crystal	space group	method	remark	result
ZnGeAsP	I212121	r2SCAN+rVV10	-	ΔH_f -0.24 eV/atom
(21-31) Er₃Co₂Ga₄ surface	No. 174	r²SCAN	-	γ_surf 1.48 J/m2
Ti₈Nb	No. 139	PBEsol+DMFT at 600 K with a fixed double counting, paramagnetic	-	PM-state E_gap (DMFT) 0.0 eV; m*/m_band (DMFT) 1.20; γ per formula unit (DMFT) 43.8 mJ/(mol K²); largest single-axis instantaneous local moment from dynamical mean-field theory 1.77 Bohr magnetons; largest dynamically screened local magnetic moment along a single axis in the paramagnetic phase (DMFT) 0.20 Bohr magnetons
Fe₁₃Ir₃	No. 123	r²SCAN	-	maximum on-site magnetic moment 2.99 Bohr magnetons; μ_0M_s 2.27 T; spin polarization ratio at the Fermi energy (absolute value) 19 %; energy of the lowest non-ferromagnetic order relative to the ferromagnetic state 111 meV per magnetic atom
Y₃Ni₆In₂	No. 229	r²SCAN	-	crystal density 7.45 g/cm^3; energy relative to competing phases 70 meV per atom; atomization energy per atom 4.48 eV/atom; D(E_F) 0.65 per eV per atom
HfZnAl	No. 74	r²SCAN	the magnetic order is undecided	maximum on-site magnetic moment 0.20 Bohr magnetons; μ_0M_s 0.00 T; spin polarization ratio at the Fermi energy (absolute value) 0.00 %; energy of the lowest non-ferromagnetic order relative to the ferromagnetic state -3 meV per magnetic atom
LiLaO₂	No. 14	r²SCAN	-	net magnetization 0.00 μB per atom
BaSnS₃	No. 62	HSE	-	ΔH_f -1.23 eV/atom
Sr₅FeMo₄O₁₅	No. 12	r²SCAN	-	cell volume per atom 12.5 A^3/atom
BaSrFe₄O₈	No. 162	r2SCAN+U	-	G-modulus 35 GPa; E 93 GPa
CuMnTeO6	Pc	r2SCAN+U	-	K_0 196 GPa
Cd3Se2S	P3m1	HSE06 with spin-orbit coupling	-	linear-in-k spin-splitting parameter of the conduction band edge from HSE06 0.00 eV Å; Rashba contribution to the spin texture at the conduction band edge (HSE06) 0.00 %; valley splitting energy at the top of the valence band with the HSE06 hybrid functional 0.000 meV; direct–fundamental bandgap difference ΔE_g in HSE06 with SOC 0.00 eV